With DFT-r2SCAN, we obtain for Ga3AuCa2 (space group Cm, #8) (under uniaxial strain of -1.6% in the [001] direction) a lattice parameter a of 10.54 Å, a b lattice parameter of 4.461 Å, a cell length c of 7.145 Å, a volumetric mass density of 6.433 g/cm3, an average nearest-neighbour interatomic distance of 2.772 Å and a shortest Ga–neighbor distance in the first coordination shell of 2.612 Å.